Calculated properties

PBEsol + non-self-consistent spin-orbit coupling on rescaled r²SCAN geometries predicts that a self-supporting film (orientation (100), thickness 0.5 nm) of Ta in Im-3m (3-monolayer film, J ∥ [011], 300 K) (remark: not checked against measurements) has a ballistic conductance per unit width of 6.46 G₀/nm, a Sharvin conductance per unit area of 1.02 ×10¹⁵ S/m², an area-normalized ballistic conductance relative to bulk of 0.563 and a σ/σ$_{bulk}$ (same constant τ) of 0.426.
r2SCAN meta-GGA predicts that a self-supporting film (orientation (110), thickness 1.48 nm) of IrAl in Pm-3m (7-monolayer film, J ∥ [1-10], 300 K) (remark: not checked against measurements) has a width-normalised ballistic conductance for a chemical potential shift of -0.2 eV of 6.81 G₀/nm, a width-normalised ballistic conductance for a chemical potential shift of -0.1 eV of 6.75 G₀/nm, a width-normalised ballistic conductance for a chemical potential shift of +0.1 eV of 6.52 G₀/nm and a width-normalised ballistic conductance for a chemical potential shift of +0.2 eV of 6.24 G₀/nm.
PBEsol + non-self-consistent spin-orbit coupling on rescaled r²SCAN geometries gives a self-supporting film (orientation (001), thickness 0.78 nm) of WSi$_{2}$ in I4/mmm ([110] transport at 300 K, 6 atomic layers, two Si-terminated surfaces with an as-cut outer Si–W interlayer distance of 1.29 Å) (remark: not checked against measurements) a ballistic conductance per unit width of 5.70 G₀/nm, a Sharvin conductance per unit area of 0.567 ×10¹⁵ S/m², an area-normalized ballistic conductance relative to bulk of 4.30 and a σ/σ$_{bulk}$ (same constant τ) of 2.61.
r2SCAN meta-GGA predicts that a self-supporting film (orientation (10-10), thickness 0.74 nm) of VSi$_{2}$ in P6$_{2}$22 (11-layer slab, Si-terminated on both sides, outermost Si–Si interlayer spacing 0.64 Å before relaxation, transport along [1-210] at 300 K) (remark: not checked against measurements) has a width-normalised ballistic conductance for a chemical potential shift of -0.2 eV of 3.67 G₀/nm, a width-normalised ballistic conductance for a chemical potential shift of -0.1 eV of 2.69 G₀/nm, a width-normalised ballistic conductance for a chemical potential shift of +0.1 eV of 2.87 G₀/nm and a width-normalised ballistic conductance for a chemical potential shift of +0.2 eV of 3.68 G₀/nm.